Task: estimate the PBEsol ΔSCF on r²SCAN+rVV10 geometries result for a P atom (bonded to 3 F, and to Cu of the surface) of intact adsorbed PF3 on bare Cu(111) (coverage 1.14 per nm²) (remark: its lab check passed, but had no case like this).
Answer: core-level P 2p3/2 binding energy (from the Fermi level, calibrated to one measured line) 133.73 eV

Q: What does HSE06 ΔSCF on r²SCAN+rVV10 geometries give for a P atom (bonded to 3 H, and to Hf of the surface) of intact adsorbed PH3 on pristine (001) facet of m-HfO$_{2}$ (surface coverage 0.95 nm⁻²) (remark: its lab check passed, but had no case like this; the surface is metastable, as it has a lower form)?
A: The core-level P 2p3/2 binding energy (from the vacuum level of the adsorbate-free surface, calibrated to one measured line) is 137.08 eV.